HSE06 on r²SCAN geometries predicts that a Zn atom (neighbours O at 1.88, 1.89 and 1.90 Å; nearest metal Zn at 2.74 Å; 2.22 Å from the defect) at an O vacancy (charge +2; the missing O was bonded to 1 In and 3 Zn; nearest metals Zn at 2.2 Å, Zn at 2.2 Å, In at 2.6 Å, Zn at 2.6 Å and Zn at 3.5 Å) in amorphous InZnO_x (In/Zn = 1/3) (remark: such values missed their lab check; a learned potential made the glass) has a quadrupole coupling C_Q of ⁶⁷Zn of 54.9 MHz and a field-gradient asymmetry η of 0.12.
transition-state theory on ωB97M-V//PBE0-D3(BJ) gives the gas-phase reaction Mo(Me-amd)3 + NH3 → Mo(NH2)(Me-amd)2 + HMe-amd (Me-amd: N,N'-dimethylacetamidinato) (remark: not checked against measurements; the saddle lies below the separated products; a ground state's spin is unsure; the reactants first form a complex; the barrier from the reactants' complex may be much higher) a log10 of the rate per molecule in s⁻¹ under 100 Pa of the co-reactant (200 °C) of -1.9, a log10 of the rate per molecule in s⁻¹ under 100 Pa of the co-reactant (300 °C) of 0.1 and a log10 of the rate per molecule in s⁻¹ under 100 Pa of the co-reactant (400 °C) of 1.6.
HSE06 on r²SCAN geometries gives an O atom (bonded to 3 Ga; 2.74 Å from the defect) at an O vacancy (charge +2; the missing O was bonded to 3 Ga; nearest metals Ga at 2.3 Å, Ga at 2.4 Å, Ga at 2.7 Å, Zn at 2.9 Å and Ga at 3.1 Å) in amorphous GaZnO_x (Ga/Zn = 2/1) (remark: such values missed their lab check; a learned potential made the glass; includes a lasting rearrangement of the glass) a quadrupole coupling C_Q of ¹⁷O of 5.85 MHz.
HSE06 ΔSCF on r²SCAN+rVV10 geometries gives a surface O atom (bonded to 3 Cu, and to Si of the adsorbate; level with the adsorbate-free surface's top heavy atom) beside reacted SiH2Cl2 (split into ClH2Si (on Cu and O) and Cl (on Cu)) on bare Cu<sub>2</sub>O(111) surface (areal coverage of 0.81 per square nanometer) (remark: its lab check passed, but had no case like this; another termination may be more stable; the surface is metastable, as it has a lower form; includes a rearrangement of the slab; other products may be lower) a core-level O 1s binding energy (from the vacuum level of the adsorbate-free surface, calibrated to one measured line) of 537.24 eV and a core-level O 1s binding-energy shift (relative to the substrate's own line) of 1.57 eV.
DFT (r2SCAN) predicts that Bi on Si's site next to Sb on Si's site in diamond cubic Si (space group Fd-3m) (net spin 1 μB at charge +1 and 0 μB at charge 0) (remark: it has rearranged away from the named sites; the pair isn't bound at some charges) has a mass-weighted displacement ΔQ between the charge states (+1/0) of 10.01 amu^½ Å and a largest displacement of an atom between the charge states (+1/0) of 0.69 Å.
DFT-PBEsol gives the type-B close-packed step edge with a triangular microfacet on the Ti-terminated (111) face of TiN (space group #225) (single-height unreconstructed steps separated by 8.6 Å terraces on (221), edge termination ranked second in stability by PBEsol at the centre of the chemical potential window, lowest coordination number 2 on Ti, 0.33 N atoms missing per period with respect to bulk and terraces, evaluated at the Ti site having 2 neighbours out to 2.53 Å) an outward displacement from the bulk site (normal to the vicinal surface) of -0.22 Å, a mean change in its bond lengths from the bulk of -6.1 % and a centre of its occupied d states (relative to the Fermi level) of -2.00 eV.
LAK on r²SCAN geometries predicts that GaP (F-43m) with Sn on 1.56% of the Ga sites (3.9×10²⁰ cm⁻³) (periodic array of neutral dopants, at the undoped r2SCAN lattice, no spin-orbit coupling) (remark: the same calculation in HSE06 missed its lab check) has a calculated change in the band gap on doping (between the host-like band edges) of -0.028 eV.
DFT (r2SCAN) gives Bi incorporated on the Al sublattice in Al<sub>7</sub>BN<sub>8</sub> (space group #8) (ordered compound, not a random alloy, Wyckoff site 4b, 4 × N at d<sub>avg</sub> = 1.88 Å) a distance from the Bi atom to its nearest neighbour, N (charge -2) of 2.19 Å and a displacement of the Bi atom from the lattice site (charge -2) of 0.26 Å.
r²SCAN + T-matrix predicts that Hf on Ge's site in zinc-blende GeSi (space group F-43m) (ordered model, neutral, Hf relaxed off the site) (remark: not checked against measurements; the real, disordered material conducts heat much less well) has a lowest resonant phonon-scattering frequency (sharp or broad, from the scattering phase shifts) of 1.3 THz.
r²SCAN with HSE06 band edges predicts that Br incorporated on the O sublattice in yttrium aluminum garnet (Y<sub>3</sub>Al<sub>5</sub>O<sub>12</sub>) (remark: a further charge may be stable; this method missed its lab check) has a lowest stable charge of 0.00 e.
hybrid DFT (HSE06) gives a regular C-C bond with added NH near the interface of SiO2 on the polar faces of 4H-SiC (model 4) (1.1 Å deep in 4H-SiC, interface 1, Si-face (0001) 4H-SiC/SiO<sub>2</sub>) (remark: one site in one model; the defect moves or rebonds away from this site) a net spin moment (charge state 0) of 0.00 μB.
PBEsol on HSE06 geometries predicts that Na incorporated on the Al sublattice in alpha-Al<sub>2</sub>O<sub>3</sub> (space group #167) (charge 0, spin 1, about C1 symmetry, nucleus: Na with 6 O at 2.04 to 2.24 Å, part of the defect, 2.1 Å from the atom with the most spin) has a quadrupole coupling eQVzz/h of ²³Na of -4.44 MHz and a net spin on the atom (in its Voronoi cell) of 0.022 electrons.
HSE06+rVV10 on r²SCAN+rVV10 geometries predicts that lone tin adatom on suspended monolayer 1H-MoTe<sub>2</sub> with a molybdenum monovacancy (remark: the same calculation in r2SCAN+rVV10 missed its lab check) has a binding energy (at its deepest site, against the free atom, positive if bound) of 4.79 eV, an energy relative to the free atom (at the transition state for passing through) of -2.71 eV, an energy relative to an adatom on the pristine sheet (at its deepest site) of -3.56 eV and an energy relative to an adatom on the pristine sheet (at the transition state for passing through) of -1.48 eV.
BEEF-vdW on rev-vdW-DF2 geometries gives an ordered monolayer of the carboxylic acid C13H10O2 (R-COOH → RCOO* + H*, R = biphenyl-4-yl, H* on a surface anion) on pristine (001) facet of monoclinic-phase HfO<sub>2</sub> (coverage 2.53 molecules nm⁻², 2 per surface cell) (remark: this kind of calculation missed its lab check; such changes were mostly too negative; the surface may rebuild to a lower form; includes a rearrangement of the surface) a change in work function on coating (the step in the vacuum level, with no band bending) of -1.81 eV.
PBEsol on HSE06 geometries predicts that the complex formed by antisite C on the Si sublattice and Ga incorporated on the Si sublattice in 4H-SiC (space group #186) (4H polytype, charge 0, spin 1/2, on the hexagonal site of Si and the quasi-cubic site of Si, about Cs symmetry, nucleus: Si with 4 C at 1.87 to 1.93 Å, 1.93 Å from the atom with the most spin, mean of 2 alike) has a net spin on the atom (in its Voronoi cell) of 0.008 electrons.
r²SCAN+rVV10 + harmonic transition-state theory on rescaled rev-vdW-DF2 geometries and vibrations gives near-surface B diffusion into the Al-terminated NiAl(100) slab (from the most stable adsorbed state of B to its most stable absorbed state at depth ≤ 2.15 Å, at 1.5 atoms/nm²) (remark: not checked against measurements; the saddle leads to a state with a displaced host atom) a log10 of the rate constant in s⁻¹ (200 °C) of -15.3, a log10 of the rate constant in s⁻¹ (300 °C) of -10.3 and a log10 of the rate constant in s⁻¹ (400 °C) of -6.8.
optB88-vdW//rev-vdW-DF2 predicts that the surface reaction CH<sub>3</sub>OH* → CH<sub>3</sub>* + OH* on Mo(110) precovered with 2.3 (EtCp)/nm² (supercell area of 1.75 nm²) (remark: not checked against measurements) has a reaction energy (each species adsorbed separately) of -1.82 eV.
RPBE//r²SCAN+rVV10 predicts that the reaction HfI3* + F* → Hf vacancy + HfFI3(g) at a top Hf atom (originally bonded to 6 F) on amorphous HfOF2 (1.39 nm² cell) (remark: not checked against measurements; a state may be metastable; one site of one small amorphous model) has a desorption energy of the etch product of -0.04 eV.
LAK on r²SCAN+rVV10 geometries predicts that HfS<sub>2</sub> (P-3m1) with 5.56% N substitution for S (1.7×10²¹ cm⁻³) (bulk layered compound, periodic impurities in the neutral charge state, lattice vectors from r2SCAN+rVV10 before doping, SOC off) (remark: not checked against measurements) has a number of free holes per dopant of 1.
PBEsol on r²SCAN geometries gives Ir at an interstitial site in Ta<sub>4</sub>N<sub>3</sub> (space group #139) (vacancy-ordered rock-salt structure) (remark: not checked against measurements) a solution energy (against bulk Ir) of 5.27 eV.
r²SCAN+rVV10 predicts that an isolated slab with 6 metal-atom layers built from bulk antipolar Pbca Hf<sub>0.5</sub>Zr<sub>0.5</sub>O<sub>2</sub> in the (001) orientation (indices on the 10.0×5.2×5.1 Å cell, Hf/Zr in alternate planes, no passivation, 2 La_Hf and 1 V_O per 53 Å² supercell, dopants directly beneath the surface cation layer) (remark: not checked against measurements) has a mean effective coordination number of La of 8.0, a mean bond length of La of 2.482 Å, a mean Bader charge of La of 2.16 e, a shortest distance from La to La of 4.57 Å, a shortest distance from La to O vacancy of 1.37 Å and a mean change in the bond vectors far from the dopants of 0.03 Å.
HISS predicts that Si on Hf's site in HfSiO4 (space group I41/amd) (net spin 0 μB at charge 0 and 1 μB at charge -1) has a mass-weighted displacement ΔQ between the charge states (0/-1) of 5.52 amu^½ Å and a largest displacement of an atom between the charge states (0/-1) of 0.49 Å.
rev-vdW-DF2 predicts that atomic H adsorbed on Ni-terminated δ-Ni<sub>2</sub>Si(100) (axes b < a < c) precovered with 2.9 CH<sub>2</sub>CHCH<sub>2</sub> per nm² (supercell area of 1.05 nm²) has a net Bader charge on the adsorbate of -0.23 e, a work function change on adsorption of 0.01 eV and a highest harmonic wavenumber of the adsorbate of 1334 cm-1.
r²SCAN with HSE06 band edges predicts that S incorporated on the P sublattice in ordered Ga<sub>0.75</sub>Al<sub>0.25</sub>P (space group #215) (ordered alloy, chemical potentials referenced to the elemental phases) (remark: not checked against measurements) has a formation energy with Fermi level in mid gap of -0.21 eV and a most stable charge with Fermi level in mid gap of 1 e.
RPBE on r²SCAN geometries gives Sb incorporated on the Ru sublattice in RuTi (space group #221) (Δμ<sub>i</sub> ≤ 0 and vacancy E<sub>f</sub> ≥ 0 as the only bounds on the rich limits, no limits from other compounds) (remark: not checked against measurements) a solution energy (Ru-rich, Sb from bulk Sb) of 2.22 eV and a solution energy (Ti-rich, Sb from bulk Sb) of 0.74 eV.
PBEsol ΔSCF on r²SCAN+rVV10 geometries predicts that a surface Ir atom (bonded to 9 Ir, and to C and Co of the adsorbate; 0.1 Å above the adsorbate-free surface's top heavy atom) beside intact adsorbed CoCp2 on bare Ir(111) (coverage 0.98 per nm²) (remark: its lab check passed, but had no case like this; partly dissociated, with a bond stretched by over 18%; may be in another magnetic state) has a core-level Ir 4f7/2 binding energy (from the Fermi level, calibrated to one measured line) of 60.46 eV and a core-level Ir 4f7/2 binding-energy shift (relative to the substrate's own line) of -0.34 eV.
r²SCAN+rVV10 gives a perovskite SrZrO<sub>3</sub> supercell of 8 formula units with 2 Sr replaced by Y and another 1 Sr removed (cell relaxed to zero stress, most favorable configuration found, in space group Pm, pseudocubic coordinate system with a ≤ b ≤ c) (remark: not checked against measurements) a lattice constant a of 4.038 Å, a lattice constant b of 4.065 Å, a lattice constant c of 4.076 Å, a volume per formula unit of 66.89 Å³, a mean bond angle at the anions that join octahedra of 151.3 degrees and a largest deviation of a cell angle from 90° of 1.1 degrees.
rev-vdW-DF2 predicts that the reaction CH3CH2OH* → CH3CH2O* + H* on Rh(111) precovered with 1.9 (Cp) per nm² (1.57 nm² cell) (remark: not checked against measurements) has a reaction energy (each species adsorbed separately) of -0.18 eV.
RPBE on rescaled r²SCAN geometries gives interstitial He in RuSi (space group Pm-3m) (under 1 bar of He, if no compound forms) (remark: not checked against measurements) a log10 of the solubility in He atoms per host atom (100 °C) of -88.6, a log10 of the solubility in He atoms per host atom (400 °C) of -51.7 and a log10 of the solubility in He atoms per host atom (800 °C) of -34.6.
B3LYP-D4/C-PCM with 12 explicit outer waters predicts that [ReO<sub>2</sub>(C<sub>6</sub>H<sub>6</sub>O<sub>7</sub>)(OH)(H<sub>2</sub>O)] in aqueous solution (octahedral, singlet, ligand bound by 1 alcohol O and 1 carboxyl O, protonated at carboxyl O ×2; ligand, in any protonation state: citrate) (remark: a species may have a lower form) has a number of hydrogen bonds accepted from the outer waters of 4.
PBE0-D3(BJ)/SMD//B3LYP-D4 gives the conversion of H<sub>2</sub>O<sub>2</sub> + Si(OH)<sub>3</sub>(OGa(OH)<sub>2</sub>(H<sub>2</sub>O)) to Ga(OH)<sub>2</sub>(OOH)(H<sub>2</sub>O) + Si(OH)<sub>4</sub> in water (undissociated species, c = 1 mol/L, pure H2O as implicit solvent only) (remark: checked against only a few measurements) a Gibbs energy of reaction at 25 °C of 24.6 kJ/mol.
DFT (r2SCAN) predicts that an O atom (bonded to 2 In and 1 Zn; to 2 In and 2 Zn without the defect; 3.98 Å from the defect) at interstitial H (charge -1; as a hydroxyl; nearest metals Zn at 2.3 Å, Zn at 2.4 Å, In at 2.4 Å, Zn at 2.5 Å and Ga at 3.3 Å) in a-InGaZnO (In:Ga:Zn = 2:1:2) (remark: such values missed their lab check; a learned potential made the glass; it may ionize in a larger cell; metals trap two of the electrons, and in HSE06 such forms are almost never as stable as charge +1) has a quadrupole coupling C_Q of ¹⁷O of 3.95 MHz and a field-gradient asymmetry η of 0.64.